Computed values

Q: What does SevenNet-0+D3(BJ) (machine-learned potential) give for Ba2 O3 Zn1 [P-3m1]?
A: The formation energy is -2.05 eV atom⁻¹.

Task: estimate the GGA-PBEsol result for Br1 Cd1 Cl2 Rb1 [P4/mmm] (uniaxial strain ∥ [001]: +2%).
Answer: theoretical smallest direct gap 1.934 eV

Q: What does HSE give for Al1 Ga2 P1 Te3 [Cm] (keeping the Ga<sub>2</sub>AlPSe<sub>3</sub> lattice)?
A: The theoretical energy gap is 0.44 eV.

Task: estimate the PET-OMat-S (machine-learned potential) result for Mn13Co2 [C2/m].
Answer: lowest zone-center optical phonon frequency (negative if imaginary) 121.3 1/cm

Q: What does GGA-PBEsol give for Bi1 La1 Sb1 Y1 [R3m] (uniaxial strain ∥ [11-20]: -2%)?
A: The atomic volume is 31.6 Å^3/atom.

Q: What does r²SCAN give for an isolated sheet of As2 Te3?
A: The average nearest-neighbor distance is 2.693 angstrom, the thickness d from the bottommost to the topmost atom is 6.142 angstrom, the cell length a is 4.017 angstrom, the cell parameter along the b axis is 10.31 angstrom and the avg. 1NN shell distance (As site) is 2.816 angstrom.

Task: estimate the r²SCAN result for In2 Pt2 Zn1 [P-3m1] (under 8 GPa).
Answer: atomic volume 17.6 Å^3/atom

Task: estimate the TM result for ordered Zr<sub>0.75</sub>Ti<sub>0.25</sub>O<sub>2</sub> [P-43m] (under 2.5 GPa).
Answer: theoretical smallest direct gap 3.518 eV

Task: estimate the HSE result for Ge3 Y1 [Cmcm] ((100) in-plane biaxial strain of -1%).
Answer: atomic volume 20.3 Å^3/atom

Task: estimate the r²SCAN result for ZnIn4P4Se [R3m] (+2.4% biaxial strain in the (0001) plane, other dimensions held).
Answer: directionally averaged hole effective mass (harmonic mean) 0.184 m0, strain energy E<sub>s</sub> 13.84 meV atom⁻¹ and mean biaxial stress (tension positive) 3.520 GPa

Q: What does LDA give for Al1 Fe4 Hf5 [P4/mmm]?
A: The elastic stiffness constant C<sub>33</sub> is 197.3 GPa, the elastic stiffness constant C<sub>44</sub> is 67.02 GPa, the maximum local spin moment is 0.248 μB, the Poisson's ratio (Hill) is 0.344, the polycrystalline longitudinal elastic wave velocity v<sub>l</sub> is 4.495 km/s and the S-wave velocity of the polycrystalline material is 2.189 km/s.

Task: estimate the PET-OMat-S (machine-learned potential) result for MgZrNi2 [P42/mmc].
Answer: formation energy -0.28 eV atom⁻¹

Q: What does SOGGA11-X give for Fr2 Li1 Na1 S2 [P-4m2]?
A: The theoretical energy gap is 4.93 eV.

Q: What does HSE give for Tl1 Y3 [Pm-3m]?
A: The theoretical energy gap is 0.00 eV.

Task: estimate the LDA result for Mn2GeSe4 [I-42m].
Answer: formation energy -0.27 eV atom⁻¹

Task: estimate the SCAN result for Mn6O [P-31m].
Answer: mean density of states in a window of roughly ±0.2 eV centred on E<sub>F</sub> 1.014 states/eV per atom

Task: estimate the r2SCAN+D3(BJ) result for Se2 Ti1 [R3m] (under 0.5 GPa).
Answer: cell length a 3.476 angstrom, theoretical density 5.247 g/cm³, average nearest-neighbor distance 2.563 angstrom and average of the 6 shortest interatomic distances from the Ti site 2.564 angstrom
As measured, Se2 Ti1 (hexagonal, P-3m1) at ambient pressure has a density of 5.26 g/cm³.

Q: What does r²SCAN give for CoPt6Fe5 [Cmmm]?
A: The net magnetic moment μ is 1.68 Bohr magnetons per atom.

Task: estimate the SOGGA result for CsInSe2 [C2/c].
Answer: directionally averaged hole effective mass (harmonic mean) 1.087 m0

Q: What does HSE give for Ag1 Ga1 S3 Zn1 [Cm] (+2% biaxial strain in (001), no Poisson relaxation)?
A: The average nearest-neighbor distance is 2.348 angstrom, the shortest Zn–X distance (X in the first shell) is 2.331 angstrom and the distance from zinc to the furthest atom in its first coordination sphere is 2.450 angstrom.

Task: estimate the r2SCAN+rVV10 result for Hf1 Se6 Sn1 Zr1 [P3m1].
Answer: theoretical energy gap 0.67 eV

Task: estimate the PET-OMAD-S (machine-learned potential) result for Mg3 Se2 Sn1 Te2 [P4/mmm].
Answer: atomic volume 24.7 Å^3/atom

Q: What does GGA-PBEsol give for chalcopyrite CuGaS<sub>2</sub>?
A: The effective mass of electrons is 0.12 m0.
When it is measured, the electron mass is 0.13 m_e (phase-shift-difference).

Task: estimate the r2SCAN+rVV10 result for FeNi9Cu2 [P4/mmm].
Answer: net magnetic moment μ 0.72 Bohr magnetons per atom

Q: What does r2SCAN+rVV10 give for Ga2 O5 Zn2 [P-3m1]?
A: The effective mass of electrons is 0.26 m0.

Task: estimate the r²SCAN result for Bi1 C3 N6 Y1 [Cm].
Answer: E<sub>onset</sub> (α = 10 μm⁻¹) 2.870 eV, R(589 nm) 20.39 %, index of refraction at 589 nm 2.647, imaginary part of the refractive index at 589 nm 0.000, index of refraction at 193 nm 2.011 and imaginary part of the refractive index at 193 nm 1.323

Q: What does r²SCAN give for Hf1 Si1 [F-43m]?
A: The theoretical smallest direct gap is 0.315 eV.

Task: estimate the WC result for La3Au3AsP2H3 [R3] (remark: doubtful: it includes the strain energy of another functional's geometry).
Answer: formation energy -0.86 eV atom⁻¹

Task: estimate the HSE result for Ge1 Ni5 Pb1 [P4/mmm] (keeping the Pt<sub>5</sub>PbGe lattice).
Answer: elastic stiffness constant C<sub>33</sub> 46.80 GPa, elastic stiffness constant C<sub>44</sub> 22.96 GPa, Poisson's ratio (Hill) 0.166, polycrystalline longitudinal elastic wave velocity v<sub>l</sub> 2.710 km/s, S-wave velocity of the polycrystalline material 1.715 km/s and Debye temperature from elastic constants 219.7 K

Q: What does r2SCAN+D4 give for P1 Sr1 [Fm-3m]?
A: The mean density of states in a window of roughly ±0.2 eV centred on E<sub>F</sub> is 1.572 states/eV per atom and the average band velocity magnitude at E<sub>F</sub> is 3.149 10⁵ m/s.

Task: estimate the LDA result for S2 Se1 Te1 W2 [Imm2].
Answer: theoretical energy gap 0.00 eV

Task: estimate the GGA-PBEsol result for In1 La6 Se8 [Fm-3m].
Answer: Poisson's ratio (Hill) 0.315, polycrystalline longitudinal elastic wave velocity v<sub>l</sub> 4.030 km/s, S-wave velocity of the polycrystalline material 2.093 km/s and Debye temperature from elastic constants 227.3 K